Calculations on C17H50Br (#1) with r2SCAN+rVV10 (remark: the magnetic order is undecided) yield a net magnetization of 0.01 Bohr magnetons per atom.

With r2SCAN, we obtain for MgNi2Pb (Fm-3m) a mean atomic volume of 15.1 Å³ per atom.

With r2SCAN+U, we obtain for LiPdCrO4 (P2/m) a K_0 of 90 GPa.

Calculations on the Li-Zr-Ir-Sn compound LiZrIrSn (#216) with r2SCANh yield a calculated lowest direct bandgap of 2.73 eV and a ρ of 10.17 g/cm3.

With LDA against the same mixture relaxed again, we obtain for Mg2PtAg (Fm-3m) (compare: mixture) a LDA energy relative to the mixture of competing phases of -10 meV/atom.

With r2SCAN+rVV10, we obtain for Pt2SnSb2Te (P21) a formation energy from the elements of -0.55 eV per atom.

With BEEF-vdW, we obtain for CaTb3Sc4Te8 (calcium terbium scandium telluride) (#166) (compare: mixture) an energy of formation ΔE_f at the BEEF-vdW level of -1.190 eV per atom, a Bayesian error estimate for the energy of formation (BEEF-vdW) of 0.178 eV per atom, a spread in the energy relative to the mixture of competing phases of 21 meV/atom and a proportion of ensemble members predicting it to be more stable than the competing-phase mixture of 0.00 %.

With r2SCAN+D4, we obtain for MoP (P-6m2) a formation energy from the elements of -0.75 eV per atom.

With PBEsol, we obtain for Fr2Rb2Se (francium rubidium selenide) (#166) a shear modulus of elasticity of 2 GPa and a Young's modulus E of 5 GPa.

With HSE06, we obtain for AgInSeS (I212121) a net magnetization of 0.00 Bohr magnetons per atom.

Calculations on ScAlTeO6(2-1-12) surface (#149) with r2SCAN yield a surface energy σ of 1.52 J/m2.

Calculations on Cu9Sc5Se12 (copper scandium selenide) (#8) with r2SCAN+rVV10 yield a ρ of 5.77 g/cm3, an energy relative to competing phases of 27 meV/atom and a crystal binding energy relative to isolated atoms of 4.49 eV per atom.

With PBE0, we obtain for LaZrSbO6 (#149) an ε_∞ of 3.64, a lowest optical phonon frequency at Γ of 103 cm⁻¹ and a highest Γ-point phonon frequency including LO–TO splitting of 707 cm⁻¹.

With r2SCAN, we obtain for Ba2CaFeMo2O9 (Pc) a net magnetization of 0.00 Bohr magnetons per atom.

Calculations on 1T-TiSe2(0001) surface with r2SCAN+D4 yield a surface energy σ of 0.15 J/m2.

Calculations on the Fe-Co-Ni compound FeCo2Ni (#225) with r2SCAN yield a net magnetization of 1.78 Bohr magnetons per atom.

Calculations on Ga3AlO6 (gallium aluminum oxide) (#148) with Boltzmann equation in r2SCAN yield a wave-like tunneling fraction of the lattice thermal conductivity at 300 K from the Boltzmann transport equation with r2SCAN of 5.51 %, a lattice thermal conductivity anisotropy ratio κ_max/κ_min at 300 K (BTE, r2SCAN) of 1.29, a r2SCAN BTE phonon thermal conductivity κ_ph in the direction of poorest heat conduction at 300 K of 11.45 W/(m·K), a r2SCAN BTE mode-averaged phonon linewidth normalized by frequency at 300 K of 1.62 %, a mean κ_lat at T = 300 K obtained by solving the phonon Boltzmann equation with r2SCAN force constants of 12.54 W/(m·K) and an average lattice thermal conductivity at 300 K for a grain size of 20 nm (r2SCAN) of 4.1 W/(m·K).

Calculations on CuZnAuSiTe4 (I-4) with HSE06+D3 yield a calculated lowest direct bandgap of 1.30 eV, a ρ of 6.72 g/cm3 and an energy relative to competing phases of 33 meV/atom.

With Boltzmann equation in r2SCAN, we obtain for alpha-GaN (temperature: 300) an avg. lattice thermal conductivity (LTC) at 300 K with the r2SCAN meta-GGA of 230.5 W/(m·K), a r2SCAN BTE phonon thermal conductivity κ_ph in the direction of poorest heat conduction at 300 K of 229.64 W/(m·K), a lattice thermal conductivity anisotropy ratio κ_max/κ_min at 300 K (BTE, r2SCAN) of 1.01, a r2SCAN BTE mode-averaged phonon linewidth normalized by frequency at 300 K of 0.20 % and a wave-like tunneling fraction of the lattice thermal conductivity at 300 K from the Boltzmann transport equation with r2SCAN of 0.00 %. Experimentally, it has a thermal conductivity of 2.3 W/(cm K) (wurtzite, 298 K).

Calculations on the (10-10) surface of ZnTe (P6422) with r2SCAN+rVV10 yield a surface energy σ of 0.41 J/m2. In experiments on ZnTe (F-43m), the surface energy is 0.56 J/m² ((110) face, fracture energy, fracture experiments).

Calculations on Cs2PtIr2Te6 (cesium platinum iridium telluride) (#162) with HSE06 yield a calculated E_g of 1.19 eV.

With r2SCAN, we obtain for ZrTi4C5 (zirconium titanium carbide) (#166) a formation energy from the elements of -0.94 eV per atom.

With HSE06, we obtain for In3Ga4Sb3Te6 (#22) a formation energy from the elements of -0.34 eV per atom.

With r2SCAN+rVV10, we obtain for Hf(SeO3)2 (P-3) a ρ of 5.34 g/cm3, an energy relative to competing phases of 29 meV/atom and a crystal binding energy relative to isolated atoms of 5.06 eV per atom.

With r2SCAN+U, we obtain for Cu4Mg3MoO8 (copper magnesium molybdenum oxide) (#166) a formation energy from the elements of -1.81 eV per atom.

With r2SCAN+U, we obtain for Cu2HfO3 (copper hafnium oxide) (#193) a K_0 of 120 GPa.

With HSE06, we obtain for LuSb3O6 (#7) (wavelength: 193) a 193 nm refractive index calculated with the HSE06 hybrid functional of 2.48 and an optical birefringence at a wavelength of 193 nm based on the HSE06 electronic structure of 0.258.

With r2SCAN, we obtain for Sr3Eu3Mg2Si4O16 (P2/c) (temperature: 300) (remark: without scattering by spins) a mean κ_lat at 300 K with no phonon–isotope scattering (r2SCAN phonon BTE) of 1.31 W/(m·K).

With G0W0 with spin-orbit coupling, we obtain for LuB3O6 (Cc) a calculated E_g of 8.20 eV.

With Meep, on r2SCAN with the gap of HSE06, we obtain for In2MoO6 (P321) a polarization extinction ratio (PER) of the wire grid at 248 nm of 28.5 dB and a transmittance of the wire-grid polariser at a wavelength of 248 nm of 44 %.

Calculations on CuSbTe2 (Pnma) (temperature: 600, bands: hse06, carriers: holes, doping: 19) with strained cells' stresses (r2SCAN+rVV10) yield a longitudinal modulus M passed to AMSET of 70 GPa.

With r2SCAN, we obtain for BiZnO3 (R3) a formation energy from the elements of -1.20 eV per atom.